According to MACE-MPA-0 (machine-learned potential), orthorhombic ordered In<sub>0.5</sub>Al<sub>0.25</sub>Ga<sub>0.25</sub>P<sub>0.75</sub>As<sub>0.25</sub> [Pmm2] has a ΔH<sub>mix</sub> relative to In<sub>2</sub>Al<sub>2</sub>P<sub>3</sub>As (Pmm2) and In<sub>2</sub>Ga<sub>2</sub>P<sub>3</sub>As (Pmm2) of 5.355 meV per atom.